DFT results

GaAl4Sb5 in R3m, no. 160 by MACE-MPA-0+D3(BJ) (machine-learned potential) -> formation energy -0.09 eV/atom
hexagonal Na3Sb in P63/mmc, no. 194 by PBE (remark: doubtful: it includes the strain energy of another functional's geometry) -> formation energy -0.44 eV/atom [expt.: formation enthalpy -0.5687 eV/atom (298 K)]
CsCl-type CoSi by MACE-MPA-0 (machine-learned potential) -> formation energy -0.44 eV/atom [expt.: CoSi (P213): formation enthalpy -100 kJ/mol (298 K)]
Zr12Co2AlInSb2 in P-6, no. 174 by LDA (remark: doubtful: it includes the strain energy of another functional's geometry) -> formation energy -0.48 eV/atom
wurtzite AlAs by PBE -> formation energy -0.48 eV/atom [expt.: AlAs (F-43m): formation enthalpy -27.8 kcal/mol (298 K)]
Cd4Hg2SeS5 in P3m1, no. 156 by PET-OMat-S (machine-learned potential) -> formation energy -0.46 eV/atom
Mn4CoNi3Al4Si4 in P-43m, no. 215 by PBE -> formation energy -0.42 eV/atom
Sn3ZnO4 in Pmm2, no. 25 by r2SCAN+D3(BJ) -> formation energy -1.36 eV/atom
In3Ga3PAs5 in Pmm2, no. 25 by LDA -> formation energy -0.25 eV/atom
ScIn4AlN6 in Pm, no. 6 by PET-OMat-S+D3(BJ) (machine-learned potential) -> formation energy -0.41 eV/atom
LaBiFe2O6 in R3, no. 146 by vdW-DF-cx (remark: doubtful: it includes the strain energy of another functional's geometry) -> formation energy -2.03 eV/atom
BiSbTe3 in R-3m, no. 166 by r2SCAN+D3(BJ) (remark: doubtful: it includes the strain energy of another functional's geometry) -> formation energy -0.19 eV/atom